1. Ca2Al3Zr14N19 [R3m]: r²SCAN, for the best-conducting or the mean polarisation (remark: above a zero of ε1 at 0.38 eV that is too damped to count) energy ħω_pl of the lowest plasma resonance (highest-conductivity or mean polarisation) 14.96 eV
2. RhBe2Al4 [Cmcm]: DFT (r2SCAN) V/N 13.7 Å³/atom
3. NaMgPd3Hg4 [P6/mmm], (0001)-oriented surface: DFT (r2SCAN) WF 3.59 eV
4. 2H-SnS2 [P-3m1], carriers: electrons: full matrix elements in PBEsol, on HSE06's bands full-matrix-element electron mobility 93 cm2/V·s
5. Be3InPS3 [R3m]: r²SCAN+rVV10 magnetic moment 0.00 μ_B/atom
6. K2ZnTiSe4 [I-42m]: DFT (PBEsol) magnetic moment 0.00 μ_B/atom
7. TaS [P-6m2]: r²SCAN, from the Fermi surface ⟨ω_p⟩ 6.91 eV
8. ZnBeTe2 [P-4m2], temperature: 300: r²SCAN+rVV10 max. principal κ_L (300 K, BTE, r2SCAN) 22.61 W/(m·K), direction-averaged phonon thermal conductivity of the isotopically pure crystal at 300 K from the Boltzmann transport equation with r2SCAN 23.37 W/(m·K), relative weight of four-phonon processes in the scattering of heat-conducting phonons at 300 K (r2SCAN Boltzmann transport) 12.0 %, phonon mean free path at which the normalized cumulative κ_L reaches 0.5 (BTE with r2SCAN, T = 300 K) 118.9 nm, r2SCAN-BTE κ_l ∥ a at 300 K 22.61 W/(m·K), κ_lat,b (300 K, BTE, r2SCAN) 22.61 W/(m·K)
9. HfCu4Si2 [P4_2/mnm], (111)-oriented surface: DFT (r2SCAN) WF 4.12 eV
10. PdZn [Cmmm]: DFT (r2SCAN) calculated E_g 0.00 eV
11. Mo5Ge3 [I4/mcm]: DFT (r2SCAN) bulk modulus 231 GPa
12. Mg3Pt4In8 [Pm-3m]: r²SCAN+rVV10 mass per unit volume 10.22 g/cm^3, signed distance to the hull of all other phases (positive above) 177 meV per atom, E_coh per atom 3.78 eV per atom, electronic density of states at the Fermi level N(E_F) 0.21 per eV per atom
13. V3NiB5 [Cmcm]: DFT (PBEsol) magnetic moment 0.00 μ_B/atom
14. BaCa3Se4 [R-3m], temperature: 300, bands: hse06, carriers: holes, doping: 19: derived from HSE06 and from r²SCAN's bands fitted to HSE06's (with spin-orbit coupling) calculated band gap in the presence of spin-orbit coupling 2.54 eV
15. In2Ga3O7 [R-3m]: r²SCAN, for the best-conducting or the mean polarisation photon energy at which the interband ε_2 reaches 1 for the best-conducting or the mean polarization 5.31 eV, energy ħω_pl of the lowest plasma resonance (highest-conductivity or mean polarisation) 1.90 eV
16. Ca2Pt6B [Fm-3m]: DFT (r2SCAN) E_form -0.81 eV per atom
17. BiSn4PTe4 [Cm], temperature: 300: PET-OMat, anharmonic (SCPH), on a structure that the potential relaxed and DFT didn't MLIP-based SCPH lowest static phonon frequency of the superlattice at 300 K 22 cm⁻¹, lowest static phonon frequency among unit-cell-doubling modes at 300 K from SCPH using a machine-learning interatomic potential 22 cm⁻¹, static-limit frequency of the softest q = 0 optical phonon (if polar) at 300 K from SCPH with a machine-learned force field 33 cm⁻¹, anharmonicity measure σ including zero-point motion at 300 K from SCPH with a machine-learned potential 0.38, F_vib(300 K, SCPH, MLIP) -77.3 meV per atom, onset temperature of phonon stability (SCPH, ML potential) 0.0 K
18. Ta2MoO6 [P4_2/mnm]: derived from Berry phases for the Born charges (r²SCAN) largest principal component of the Born dynamical charge on tantalum 10.83 e
19. MgW6O12 [R-3]: DFT (r2SCAN) calculated E_g 1.55 eV
20. LuZrPd6 [Fm-3m], (331)-oriented surface: DFT (r2SCAN) surface energy per unit area 1.95 J/m^2
21. W2SiS6 [Aem2]: r²SCAN+rVV10 E_form -0.83 eV per atom
22. Ga3OBr5 [P-1]: r²SCAN+rVV10 magnetic moment 0.00 μ_B/atom
23. Zn2AlPN4 [Pmn2_1]: hybrid DFT (HSE06) magnetic moment 0.00 μ_B/atom
24. Cr2BeSiB2 [Amm2], (001)-oriented surface, no spin: DFT (r2SCAN) surface energy per unit area 2.61 J/m^2
25. Ca3YO4 [R-3m]: DFT (r2SCAN) polarization-dependent reflectance difference (633 nm) 10 points, average interband ε_2 from 800 to 2500 nm 6.7, average C_abs/V of a small sphere in water (λ = 700–1350 nm) 23.9 μm² per μm³, average C_abs/V of a small sphere in water (λ = 400–700 nm) 23.2 μm² per μm³
26. theta-Al2O3 [C2/m]: hybrid DFT (HSE06) calculated lowest direct bandgap 6.91 eV, mass per unit volume 3.62 g/cm^3, signed distance to the hull of all other phases (positive above) 21 meV per atom [measured: density = 3.56 g/cm³ (θ, monoclinic); Al2O3 (α, R-3c): band gap = 8.8 eV (direct)]
27. PbBrF [Pnma]: DFT (r2SCAN) clamped-ion permittivity ε_∞ computed with the r2SCAN functional 4.63
28. LaCo4Sn3Sb9 [R3], temperature: 300, bands: hse06, carriers: electrons, doping: 19: AMSET without the carriers' screening of phonons (r²SCAN's bands fitted to HSE06's, with spin-orbit coupling) S (AMSET, n_e = 10¹⁹ cm⁻³, T = 300 K) -349 uV/K, maximum n-type power factor at 300 K (AMSET) 72.3 μW/(cm K²), AMSET-calculated best-axis power factor (PF) at 300 K, maximized over electron concentration 73.3 μW/(cm K²), AMSET peak σS² along the most favourable axis divided by σS² along the least favourable axis at equal n-type doping and 300 K 1.0, peak n-type ZT at 300 K with an assumed lattice thermal conductivity 0.97
29. Pb4MgSe5 [C2/m], temperature: 600, bands: hse06, carriers: holes, doping: 19: phonons at Γ and the response to a field (r²SCAN+rVV10) static relative permittivity supplied to AMSET 83.1, polar phonon effective energy ħω_eff 20 meV
30. Sc2NS [P63/mmc], (10-12) surface: DFT (r2SCAN) surface energy per unit area 1.49 J/m^2
31. PdU2S4 [Fdd2]: DFT (r2SCAN) magnetic moment 0.57 μ_B/atom
32. In4Ta4MoSe10 [P-3m1]: rev-vdW-DF2 mass per unit volume 7.75 g/cm^3, signed distance to the hull of all other phases (positive above) 53 meV per atom, electronic density of states at the Fermi level N(E_F) 0.54 per eV per atom